ωB97M-V//r²SCAN+rVV10 gives the reaction O-H* + GeH4 → O-GeH3* + H2 on OH-terminated amorphous HfO2 (6.7 OH nm⁻²) (1.19 nm² supercell) (remark: not checked against measurements; one patch of a glass that a learned potential made) a reaction energy to the adsorbed products, relative to the separated reactants of 0.11 eV, an E(separated products) − E(separated reactants) of 0.23 eV and an energy required to desorb the gaseous product of 0.12 eV.
PBEsol + defect scattering theory gives an Al-on-Mo substitution in MoSi2 [I4/mmm] (remark: not checked against measurements; only the initial slope, as a whole at.% may add far less; may not be converged with the cell's size) a direction-averaged residual resistivity per atomic percent in the dilute limit of 176 μΩ cm per at.%.
one-shot HSE06 on r²SCAN+rVV10 orbitals and geometries predicts that a free-standing (011) film of 8 cation layers cut from polar orthorhombic (Pca21) ZrO2 (polar axis c, with 1 × (NH2⁻ added on the positive face and H⁺ added on the negative face) per 38 Å² cell) (remark: not checked against measurements) has a surface energy per unit area (mean of both faces, relative to the crystal and free NH3 at 0 K) of 1.19 J/m², an energy measured from the monoclinic (P21/c) bulk and a reservoir of free NH3 at 0 K of 414.2 meV per cation and a ΔE_bulk of the parent phase relative to the m-phase (P21/c) of 62.4 meV per cation.
r²SCAN+rVV10 predicts that the reaction RuCpEt(CO)2 → Ru(C5H5)Et(CO)* + CO (RuCpEt(CO)2 = dicarbonyl(cyclopentadienyl)(ethyl)ruthenium) on amorphous Al2O3 with 7.2 OH per nm² (1.11 nm² cell) (remark: one patch of a glass that a learned potential made; the slab has a lower form) has a final-state (FS) bond length of the new Ru–O bond of 2.19 Å.
RPBE//rev-vdW-DF2 predicts that ScBr3 adsorbed on Al/Sc-terminated Al3Sc(111) (remark: the same calculation in rev-vdW-DF2 missed its lab check) has an E_ads (negative if bound) of -1.97 eV and a formation energy relative to Sc(s), HBr(g) and H2(g) of -6.43 eV.
PBEsol on r²SCAN geometries gives a Pd-on-N substitution in TiN [Fm-3m] (remark: not checked against measurements) a dissolution energy of Pd with bulk Pd and N2 as reference states of 6.85 eV.
rev-vdW-DF2 predicts that the reaction Rh(C2H4)2(Cp)* → Rh(cyclo[CCHCHCHCH])(C2H4)2* + H* on Rh(111) precovered with 1.9 (Cp) per nm² (surface cell area 1.57 nm²) (remark: this method missed its lab check on clean surfaces' barriers) has a transition-state energy relative to the adsorbed reactant of 0.41 eV and a ΔETS relative to the clean surface (gas-phase reference for both) of 0.25 eV.
r²SCAN + Boltzmann transport with a constant mean free path predicts that Mg3In [P63/mmc] (r²SCAN geometry) (remark: this method missed its lab check; the mean Hall coefficient's sign depends on the scattering that is assumed) has an ordinary low-field Hall coefficient RH for B ∥ a at 295 K (negative for electrons) of -0.663 ×10⁻¹⁰ m³/C, an initial slope dρ_H/dB of the ordinary Hall resistivity at 295 K for B ∥ c (negative if electron-like) of -2.15 ×10⁻¹⁰ m³/C and a direction-averaged ordinary low-field Hall coefficient RH at 295 K (negative for electrons) of -1.16 ×10⁻¹⁰ m³/C.